First-principles data

Na2SO4·H2O (Pmn2_1) | GGA-PBEsol | density: 2.31 g/cm³
PdK2H5 (P4/mmm) | r2SCAN+rVV10 | density: 2.45 g/cm³ | decomposition energy (negative if stable): 3 meV/atom | cohesive energy: 2.56 eV/atom
Au4Sr5 (P2_1/c) | r²SCAN | density: 7.20 g/cm³ | decomposition energy (negative if stable): -1 meV/atom | cohesive energy: 3.27 eV/atom | total DOS at the Fermi energy: 0.52 per eV per atom
Al2SnTe4 (R-3m) | GGA-PBEsol | density: 4.98 g/cm³
MgLu3N (Pm-3m) | r2SCAN+rVV10 | density: 8.95 g/cm³ | cohesive energy: 4.92 eV/atom | total DOS at the Fermi energy: 0.731 per eV per atom
ZnYCsTe3 (Cmcm) | r²SCAN | density: 5.02 g/cm³ | decomposition energy (negative if stable): -22 meV/atom | cohesive energy: 3.50 eV/atom [observed: density = 5.229 g/cm³ (orthorhombic, 153 K, calculated from X-ray cell)]
potassium calcium fluoride (KCaF3) (R-3c) | r²SCAN | density: 2.71 g/cm³ | decomposition energy (negative if stable): 8 meV/atom | cohesive energy: 4.82 eV/atom [observed: KCaF3 (Pnma): density = 2.67 g/cm³ (single crystal, laser host, lightly Yb-doped)]
cesium tetrachlorogallate (CsGaCl4) (Pnma) | r2SCAN+rVV10 | density: 3.04 g/cm³ | decomposition energy (negative if stable): -73 meV/atom | cohesive energy: 3.36 eV/atom
La2NiO4 (Immm) | r2SCAN+U | density: 6.55 g/cm³ | decomposition energy (negative if stable): 88 meV/atom [observed: La2NiO4 (Fmmm): density = 7.02 g/cm³ (powder, 298 K, from literature cell parameters, X-ray density)]
PdYCaH5 (I4mm) | r²SCAN | density: 4.64 g/cm³ | decomposition energy (negative if stable): 50 meV/atom | cohesive energy: 3.37 eV/atom | total DOS at the Fermi energy: 0.11 per eV per atom
thallium tungstate (Tl2WO4) (C2) | r²SCAN | density: 7.90 g/cm³ | decomposition energy (negative if stable): -36 meV/atom | cohesive energy: 5.12 eV/atom [observed: Tl2WO4 (hexagonal): density = 7.854 g/cm³]
SrLiP (P-6m2) | r²SCAN | density: 3.09 g/cm³ | decomposition energy (negative if stable): 89 meV/atom | cohesive energy: 3.32 eV/atom
Mg6Ta2CdC (P-3m1) | GGA-PBEsol | density: 5.50 g/cm³ | total DOS at the Fermi energy: 0.43 per eV per atom
SnPdMg (F-43m) | r²SCAN | density: 6.63 g/cm³ | decomposition energy (negative if stable): -6 meV/atom | cohesive energy: 3.57 eV/atom | total DOS at the Fermi energy: 0.42 per eV per atom
Ni2Y2I (P6_3/mmc) | r2SCAN+rVV10 | density: 6.16 g/cm³ | decomposition energy (negative if stable): 2 meV/atom | cohesive energy: 4.71 eV/atom | total DOS at the Fermi energy: 0.84 per eV per atom
potassium pentafluorodistannate(II) (KSn2F5) (P-1) | r2SCAN+rVV10 | density: 4.27 g/cm³ | decomposition energy (negative if stable): 7 meV/atom | cohesive energy: 4.17 eV/atom